Calculated properties

compound	space group	theory	bulk modulus K [GPa]
Ta5Co	Cmmm	EAM (force field)	167
PbGe2	P-3m1	PET-MAD-S 1.6 (machine-learned potential)	48
TaWGe2	Pm	PBEsol	187
Ag2CuAl9	P-3m1	EAM (force field)	102
NbTi3C2N2	I4/mmm	PBEsol	298
BaCaCd2Ag2	P-3m1	PET-OMAD-S (machine-learned potential)	35
SrHfNb2O8	C2/m	PBEsol	49
Pb2CdSeS2	C2/c	SevenNet-0 (machine-learned potential)	51
LaGe2NbO8	I-4	PET-MAD-S 1.6+D3(BJ) (machine-learned potential)	185
ScZrTi2Sb2	I4mm	MACE-MPA-0 (machine-learned potential)	103
MoWRh6	P-6m2	HSE06	321
Ag2Pd2Ni	P2/m	EAM (force field)	148
CaLaZnIn	F-43m	MACE-MPA-0 (machine-learned potential)	43
Lu2CuAl3	Cm	PBEsol	88
Ba2PtH4	I4/mmm	PBEsol	39
LaCuZnAl2	I-4m2	PBEsol	84
CaLaAuNi	Amm2	PET-OMat-S (machine-learned potential)	48
Cd6S4SeTe	P3m1	Stillinger-Weber (force field)	57
Zr5Co4Cu	P4/mmm	PBEsol	158
CrMoSi4C6	P3m1	PBEsol	215
NiCo2Si2	P3m1	PET-OMat-S (machine-learned potential)	194
BeZn3S4	P-43m	MACE-MPA-0+D3(BJ) (machine-learned potential)	86
Pd3AgCu2	P-3m1	MACE-MPA-0 (machine-learned potential)	136
Ga2Al4N3As3	Cm	PET-MAD-S 1.6 (machine-learned potential)	99
Y2Mn2Ga	Cmmm	PBEsol	91
Ca2AuPd	P4/mmm	HSE06	52
KRb2Cu3As2	R-3m	HISS	23
Ba2In3Ge	R-3m	LDA	45
In2CoNiSb2	R3m	PET-OMat-S (machine-learned potential)	87
Mg2Ag4Si2Se5S3	P1	PBEsol	55
Hf3MoZr2C2N4	Amm2	PET-OMat-S (machine-learned potential)	247
NaCdIrH6	F-43m	PBEsol	61